Task: estimate the rMS-RPBEl result for Ta4ZrNbC2N4 in No. 8 (remark: doubtful: it includes the strain energy of another functional's geometry).
Answer: E_f -0.78 eV per atom